| compound | case | method | remark | result |
|---|---|---|---|---|
| C6H6 on Mo(111) | - | rev-vdW-DF2 | - | shortest bond from adsorbate C to surface Mo 2.32 Å; longest C-C bond length within the adsorbate 1.47 Å |
| PhSH adsorbed on bare β-Mo2N(001) | coverage 0.69 per nm², intact | vdW-DF2 | the surface is metastable, as it has a lower form; at best metastable, as a reacted form is lower in r2SCAN+rVV10 | shortest bond from adsorbate C to surface Mo 2.30 Å |